bare monoclinic WO3(001), ordered monolayer of the carboxylic acid C7H5F9O2 (R-COOH → RCOO* + H*, R = 1H,1H,2H,2H-perfluorohexyl, H* on a surface anion) / BEEF-vdW on rev-vdW-DF2 geometries (remark: this kind of calculation missed its lab check; at one density or more, protons moved, so the layer isn't quite the equation's product) / coverage Γ with the lowest energy per adsorbed molecule (1.84 or 3.69): 3.69 molecules/nm²
uncovered (110) surface of GeO2 with the rutile structure, ordered monolayer of the phosphonic acid C12H27O3P (R-PO(OH)2 → RPO3H* + H*, R = dodecyl, H* on a surface anion) / rev-vdW-DF2 (remark: this kind of calculation missed its lab check; sensitive to the slab's thickness; at one density or more, not every molecule is bonded to the surface; at one density or more, a proton has passed between the heads, so the equation gives their average form) / surface coverage that minimizes the energy per molecule (out of 2.8, 3.74 and 4.2): 2.80 molecules/nm²